[r2SCAN] (TeOCl2)(Br2) [P1]: density = 3.28 g/cm3, energy above the convex hull of competing phases = 101 meV/atom, energy of cohesion = 2.19 eV atom⁻¹
[PBE] ScPtSn [P-62m]: density = 9.99 g/cm3, energy above the convex hull of competing phases = 8 meV/atom, energy of cohesion = 5.26 eV atom⁻¹, DOS at the Fermi level = 0.32 per eV per atom
[r2SCAN] Cs2TlF5 [Cmcm]: density = 4.86 g/cm3, energy above the convex hull of competing phases = 35 meV/atom, energy of cohesion = 3.52 eV atom⁻¹
[r2SCAN+U] ZnFe2CrO6 [R3]: density = 5.40 g/cm3, energy above the convex hull of competing phases = 66 meV/atom
[r2SCAN] ScGaF6 [R-3]: density = 3.54 g/cm3, energy above the convex hull of competing phases = -6 meV/atom, energy of cohesion = 5.10 eV atom⁻¹
[r2SCAN] Gd2Th5O13 [P1]: density = 9.20 g/cm3, energy above the convex hull of competing phases = 46 meV/atom
[r2SCAN] CoPtO4 [P2_1/c]: density = 9.92 g/cm3, energy above the convex hull of competing phases = 101 meV/atom, energy of cohesion = 4.40 eV atom⁻¹, DOS at the Fermi level = 0.56 per eV per atom
[r2SCAN] ScNiSn [P6_3mc]: density = 6.76 g/cm3, energy above the convex hull of competing phases = 16 meV/atom, energy of cohesion = 4.61 eV atom⁻¹, DOS at the Fermi level = 0.86 per eV per atom
[r2SCAN] NaCuTiF7 [Imma]: density = 3.09 g/cm3, energy above the convex hull of competing phases = 14 meV/atom, energy of cohesion = 4.59 eV atom⁻¹
[r2SCAN+U] ZnCrF6 [R-3]: density = 4.02 g/cm3, energy above the convex hull of competing phases = -34 meV/atom
[r2SCAN] Mg2AlCSb [P4/mmm]: density = 4.22 g/cm3, energy above the convex hull of competing phases = 238 meV/atom, energy of cohesion = 3.55 eV atom⁻¹, DOS at the Fermi level = 0.03 per eV per atom
[PBE] BaLa3O4Cl4 [P4mm]: density = 5.05 g/cm3, energy above the convex hull of competing phases = 120 meV/atom, energy of cohesion = 5.58 eV atom⁻¹, DOS at the Fermi level = 0.65 per eV per atom
[PBE] Re3S2Br5 [I4], no spin: density = 4.60 g/cm3, energy of cohesion = 4.17 eV atom⁻¹
[PBEsol] TlAu3Se2 [C2/m]: density = 9.97 g/cm3
[r2SCAN] NaCu2F6 [Imma]: density = 3.40 g/cm3, energy above the convex hull of competing phases = 35 meV/atom, energy of cohesion = 3.59 eV atom⁻¹, DOS at the Fermi level = 0.15 per eV per atom
[r2SCAN] Ti2MoSi6 [Fddd]: density = 4.85 g/cm3, energy above the convex hull of competing phases = 29 meV/atom, energy of cohesion = 5.27 eV atom⁻¹, DOS at the Fermi level = 0.43 per eV per atom
[r2SCAN+D4] SiAs2S5 [P-42_1m]: density = 2.57 g/cm3, energy above the convex hull of competing phases = 39 meV/atom
[r2SCAN+rVV10] WMoCl6 [C2/c]: density = 4.69 g/cm3, energy above the convex hull of competing phases = 32 meV/atom, energy of cohesion = 3.91 eV atom⁻¹
[r2SCAN+D4] Ti2MoSbTe6 [P-3m1]: density = 6.43 g/cm3, energy above the convex hull of competing phases = 42 meV/atom, DOS at the Fermi level = 0.32 per eV per atom
[r2SCAN] HgHfO3 [R-3c]: density = 10.87 g/cm3, energy above the convex hull of competing phases = 74 meV/atom, energy of cohesion = 5.44 eV atom⁻¹
[r2SCAN+rVV10] TaOCl3 [P4_2/mnm]: density = 4.46 g/cm3, energy above the convex hull of competing phases = -15 meV/atom, energy of cohesion = 5.11 eV atom⁻¹
[PBE] MnTe2 (manganese ditelluride) [Pa-3]: density = 7.10 g/cm3, energy above the convex hull of competing phases = 97 meV/atom, energy of cohesion = 3.02 eV atom⁻¹, DOS at the Fermi level = 0.86 per eV per atom [observed: density = 6.15 g/cm³ (from lattice constant)]
[r2SCAN+U+rVV10] CoThI6 [C2]: density = 5.43 g/cm3, energy above the convex hull of competing phases = 34 meV/atom
[r2SCAN+U] FeMoTeO6 [P2_12_12]: density = 5.16 g/cm3